First-principles data

Formula & Symmetry & Case & Theory & Remark & Effective mass of electrons [m0] \\
\hline
GaAl4N5 & I4/m & -4.5% uniaxial strain along [100], other dimensions held & mTASK & doubtful & 0.55 \\